Computed values

TiNb2Mn [#139] | DFT (r2SCAN) | mean Bader charge on titanium atoms: 1.11 e | mean Bader charge on niobium atoms: -0.05 e | mean Bader charge on manganese atoms: -1.01 e
Ti5Mn4Ga [#123] | DFT (r2SCAN) | mean Bader charge on titanium atoms: 1.13 e | mean Bader charge on manganese atoms: -1.14 e | mean Bader charge on gallium atoms: -1.06 e
LiTi2N3 [Immm] | DFT (r2SCAN) | mean Bader charge on lithium atoms: 0.88 e | mean Bader charge on titanium atoms: 2.07 e | mean Bader charge on nitrogen atoms: -1.67 e
Ca2RhAu3Ga4 [P-4m2] | DFT (r2SCAN) | mean Bader charge on calcium atoms: 1.45 e | mean Bader charge on rhodium atoms: -0.62 e | mean Bader charge on gold atoms: -1.19 e | mean Bader charge on gallium atoms: 0.32 e
AuRhS2 [C2/c] | DFT (r2SCAN) | mean Bader charge on gold atoms: 0.18 e | mean Bader charge on rhodium atoms: 0.64 e | mean Bader charge on sulfur atoms: -0.41 e
La3AuZn [Cmcm] | DFT (r2SCAN) | mean Bader charge on lanthanum atoms: 0.97 e | mean Bader charge on gold atoms: -1.76 e | mean Bader charge on zinc atoms: -1.15 e
BeCdSn2As4 [I-42m] | r²SCAN+rVV10 | mean Bader charge on beryllium atoms: 1.57 e | mean Bader charge on cadmium atoms: 0.52 e | mean Bader charge on tin atoms: 0.83 e | mean Bader charge on arsenic atoms: -0.94 e
PtIrTe6 [#148] | r²SCAN+rVV10 | mean Bader charge on platinum atoms: -0.50 e | mean Bader charge on iridium atoms: -0.44 e | mean Bader charge on tellurium atoms: 0.16 e
Ta2FeB2 [#127] | DFT (r2SCAN) | mean Bader charge on tantalum atoms: 1.35 e | mean Bader charge on iron atoms: -0.12 e | mean Bader charge on boron atoms: -1.29 e
MnPd4In [C2/m] | DFT (r2SCAN) | mean Bader charge on manganese atoms: 0.90 e | mean Bader charge on palladium atoms: -0.40 e | mean Bader charge on indium atoms: 0.70 e
GaVSe3 [#62] | DFT (r2SCAN) | mean Bader charge on gallium atoms: 1.06 e | mean Bader charge on vanadium atoms: 1.42 e | mean Bader charge on selenium atoms: -0.83 e
Ag2Ta4O11 [#167] | DFT (r2SCAN) | mean Bader charge on silver atoms: 0.74 e | mean Bader charge on tantalum atoms: 3.07 e | mean Bader charge on oxygen atoms: -1.25 e